First-principles data

LiBF4 (P3121), electrons
functional: r2SCAN + SOC
900 K Seebeck coefficient when doped to 1e+18 carriers per cubic centimeter: -592 uV/K
900 K Seebeck coefficient when doped to 1e+19 carriers per cubic centimeter: -395 uV/K
900 K Seebeck coefficient when doped to 1e+20 carriers per cubic centimeter: -205 uV/K
900 K Seebeck coefficient when doped to 1e+21 carriers per cubic centimeter: -62 uV/K

(UO2)2(C2O4)(OH)2·2H2O (P-1), holes
functional: HSE06 + SOC
900 K Seebeck coefficient when doped to 1e+18 carriers per cubic centimeter: 765 uV/K
900 K Seebeck coefficient when doped to 1e+19 carriers per cubic centimeter: 566 uV/K
900 K Seebeck coefficient when doped to 1e+20 carriers per cubic centimeter: 368 uV/K
900 K Seebeck coefficient when doped to 1e+21 carriers per cubic centimeter: 163 uV/K

α-Ge3N4, holes
functional: r2SCAN + SOC
900 K Seebeck coefficient when doped to 1e+18 carriers per cubic centimeter: 710 uV/K
900 K Seebeck coefficient when doped to 1e+19 carriers per cubic centimeter: 511 uV/K
900 K Seebeck coefficient when doped to 1e+20 carriers per cubic centimeter: 312 uV/K
900 K Seebeck coefficient when doped to 1e+21 carriers per cubic centimeter: 98 uV/K

wurtzite CdO, holes
functional: r2SCAN + SOC
remark: The undoped crystal's own electrons and holes change the coefficient by 10 μV/K or more up to 10¹⁹ per cm³ at 300 K, up to 10²⁰ at 600 K and up to 10²⁰ at 900 K, and the second set's often at heavier doping and lower temperature too. Those values, of which some even have their sign reversed, hang on the gap, and on giving electrons and holes the same relaxation time. r2SCAN usually makes a gap too narrow. HSE06 gives these bands a gap of 1.10 eV
900 K Seebeck coefficient when doped to 1e+18 carriers per cubic centimeter: -106 uV/K
900 K Seebeck coefficient when doped to 1e+19 carriers per cubic centimeter: -81 uV/K
900 K Seebeck coefficient when doped to 1e+20 carriers per cubic centimeter: 223 uV/K
900 K Seebeck coefficient when doped to 1e+21 carriers per cubic centimeter: 202 uV/K

skutterudite IrAs3, holes
functional: r2SCAN + SOC
remark: The undoped crystal's own electrons and holes change the coefficient by 10 μV/K or more up to 10¹⁸ per cm³ at 600 K and up to 10¹⁸ at 900 K, and the second set's often at heavier doping and lower temperature too. Those values hang on the gap, and on giving electrons and holes the same relaxation time. r2SCAN usually makes a gap too narrow. HSE06 gives these bands a gap of 0.78 eV
900 K Seebeck coefficient when doped to 1e+18 carriers per cubic centimeter: 173 uV/K
900 K Seebeck coefficient when doped to 1e+19 carriers per cubic centimeter: 156 uV/K
900 K Seebeck coefficient when doped to 1e+20 carriers per cubic centimeter: 69 uV/K

Cu2BeSiTe4 (I-42m), conduction electrons
functional: HSE06 + SOC
900 K Seebeck coefficient when doped to 1e+18 carriers per cubic centimeter: -303 uV/K
900 K Seebeck coefficient when doped to 1e+19 carriers per cubic centimeter: -368 uV/K
900 K Seebeck coefficient when doped to 1e+20 carriers per cubic centimeter: -202 uV/K
900 K Seebeck coefficient when doped to 1e+21 carriers per cubic centimeter: -114 uV/K

Ba4Zr3S10 (I4/mmm), holes
functional: r2SCAN + SOC
remark: The undoped crystal's own electrons and holes change the coefficient by 10 μV/K or more up to 10¹⁸ per cm³ at 600 K and up to 10¹⁹ at 900 K, and the second set's often at heavier doping and lower temperature too. Those values, of which some even have their sign reversed, hang on the gap, and on giving electrons and holes the same relaxation time. r2SCAN usually makes a gap too narrow. HSE06 gives these bands a gap of 1.18 eV
900 K Seebeck coefficient when doped to 1e+18 carriers per cubic centimeter: -266 uV/K
900 K Seebeck coefficient when doped to 1e+19 carriers per cubic centimeter: 349 uV/K
900 K Seebeck coefficient when doped to 1e+20 carriers per cubic centimeter: 372 uV/K
900 K Seebeck coefficient when doped to 1e+21 carriers per cubic centimeter: 176 uV/K

NiO2 (R-3m), electrons
functional: r2SCAN+U + SOC
900 K Seebeck coefficient when doped to 1e+18 carriers per cubic centimeter: -791 uV/K
900 K Seebeck coefficient when doped to 1e+19 carriers per cubic centimeter: -597 uV/K
900 K Seebeck coefficient when doped to 1e+20 carriers per cubic centimeter: -400 uV/K
900 K Seebeck coefficient when doped to 1e+21 carriers per cubic centimeter: -212 uV/K

high-pressure δ-V2O5, holes
functional: r2SCAN + SOC
900 K Seebeck coefficient when doped to 1e+18 carriers per cubic centimeter: 802 uV/K
900 K Seebeck coefficient when doped to 1e+19 carriers per cubic centimeter: 606 uV/K
900 K Seebeck coefficient when doped to 1e+20 carriers per cubic centimeter: 409 uV/K
900 K Seebeck coefficient when doped to 1e+21 carriers per cubic centimeter: 223 uV/K

Ge8Se7S (P-1), conduction electrons
functional: r2SCAN + SOC
remark: The undoped crystal's own electrons and holes change the coefficient by 10 μV/K or more up to 10¹⁸ per cm³ at 900 K, and the second set's often at heavier doping and lower temperature too. Those values hang on the gap, and on giving electrons and holes the same relaxation time. r2SCAN usually makes a gap too narrow. HSE06 gives these bands a gap of 1.39 eV
900 K Seebeck coefficient when doped to 1e+18 carriers per cubic centimeter: -639 uV/K
900 K Seebeck coefficient when doped to 1e+19 carriers per cubic centimeter: -464 uV/K
900 K Seebeck coefficient when doped to 1e+20 carriers per cubic centimeter: -271 uV/K
900 K Seebeck coefficient when doped to 1e+21 carriers per cubic centimeter: -96 uV/K

Y2MgTe4 (C2/m), conduction electrons
functional: HSE06 + SOC
900 K Seebeck coefficient when doped to 1e+18 carriers per cubic centimeter: -706 uV/K
900 K Seebeck coefficient when doped to 1e+19 carriers per cubic centimeter: -512 uV/K
900 K Seebeck coefficient when doped to 1e+20 carriers per cubic centimeter: -316 uV/K
900 K Seebeck coefficient when doped to 1e+21 carriers per cubic centimeter: -133 uV/K

YSc3(BO3)4 (P-1), conduction electrons
functional: r2SCAN + SOC
900 K Seebeck coefficient when doped to 1e+18 carriers per cubic centimeter: -781 uV/K
900 K Seebeck coefficient when doped to 1e+19 carriers per cubic centimeter: -583 uV/K
900 K Seebeck coefficient when doped to 1e+20 carriers per cubic centimeter: -386 uV/K
900 K Seebeck coefficient when doped to 1e+21 carriers per cubic centimeter: -196 uV/K

Sn(PO4)F (Pnma), holes
functional: r2SCAN + SOC
900 K Seebeck coefficient when doped to 1e+18 carriers per cubic centimeter: 822 uV/K
900 K Seebeck coefficient when doped to 1e+19 carriers per cubic centimeter: 624 uV/K
900 K Seebeck coefficient when doped to 1e+20 carriers per cubic centimeter: 425 uV/K
900 K Seebeck coefficient when doped to 1e+21 carriers per cubic centimeter: 225 uV/K

ScAgSn (P-62m), holes
functional: r2SCAN + SOC
remark: The undoped crystal's own electrons and holes change the coefficient by 10 μV/K or more up to 10²¹ per cm³ at 300 K, up to 10²¹ at 600 K and up to 10²¹ at 900 K, and the second set's often at heavier doping and lower temperature too. Those values, of which some even have their sign reversed, hang on the overlap, and on giving electrons and holes the same relaxation time. r2SCAN can close a real gap. HSE06 gives these bands no gap
900 K Seebeck coefficient when doped to 1e+18 carriers per cubic centimeter: 8 uV/K
900 K Seebeck coefficient when doped to 1e+19 carriers per cubic centimeter: 8 uV/K
900 K Seebeck coefficient when doped to 1e+20 carriers per cubic centimeter: 11 uV/K
900 K Seebeck coefficient when doped to 1e+21 carriers per cubic centimeter: 45 uV/K

TlC3H2Se (P-1), conduction electrons
functional: r2SCAN + SOC
900 K Seebeck coefficient when doped to 1e+18 carriers per cubic centimeter: -678 uV/K
900 K Seebeck coefficient when doped to 1e+19 carriers per cubic centimeter: -481 uV/K
900 K Seebeck coefficient when doped to 1e+20 carriers per cubic centimeter: -291 uV/K
900 K Seebeck coefficient when doped to 1e+21 carriers per cubic centimeter: -123 uV/K

CdZnGe2P4 (I-4), conduction electrons
functional: r2SCAN + SOC
900 K Seebeck coefficient when doped to 1e+18 carriers per cubic centimeter: -612 uV/K
900 K Seebeck coefficient when doped to 1e+19 carriers per cubic centimeter: -417 uV/K
900 K Seebeck coefficient when doped to 1e+20 carriers per cubic centimeter: -243 uV/K
900 K Seebeck coefficient when doped to 1e+21 carriers per cubic centimeter: -129 uV/K